Task: estimate the scalar-relativistic LDA result for an isolated Al⁰–Sn⁰ atom pair (lowest electronic state found, relative to the separate atoms) (remark: not checked against measurements).
Answer: interaction energy (0.2 Å apart) 11455.6 eV, interaction energy (0.25 Å apart) 7050.4 eV, interaction energy (0.3 Å apart) 4681.9 eV, interaction energy (0.35 Å apart) 3261.4 eV, interaction energy (0.45 Å apart) 1656.8 eV and interaction energy (0.5 Å apart) 1219.9 eV

Task: estimate the scalar-relativistic MP2 result for an isolated pair of neutral B and Lu atoms (lowest electronic state found, relative to the separate atoms) (remark: not checked against measurements).
Answer: interaction energy (1.1 Å apart) 23.01 eV, interaction energy (1.2 Å apart) 14.05 eV, interaction energy (1.3 Å apart) 8.631 eV, interaction energy (1.4 Å apart) 5.193 eV, interaction energy (1.5 Å apart) 2.936 eV and interaction energy (1.6 Å apart) 1.464 eV

Task: estimate the scalar-relativistic LDA result for an isolated Na⁰–Y⁰ atom pair (lowest electronic state found, relative to the separate atoms) (remark: not checked against measurements).
Answer: interaction energy (3 Å apart) -0.535 eV

Q: What does scalar-relativistic PBE0 give for an isolated Cr⁰–Cs⁰ atom pair (lowest electronic state found, relative to the separate atoms) (remark: not checked against measurements)?
A: The interaction energy (0.7 Å apart) is 650.2 eV, the interaction energy (0.8 Å apart) is 408.8 eV, the interaction energy (0.9 Å apart) is 265.3 eV, the interaction energy (1 Å apart) is 171.5 eV, the interaction energy (1.1 Å apart) is 112.3 eV and the interaction energy (1.2 Å apart) is 75.85 eV.